Formula, Symmetry, Functional, Largest single-site spin moment (m_max) [μB]
F6LiRu, R-3, PBE+U, 2.110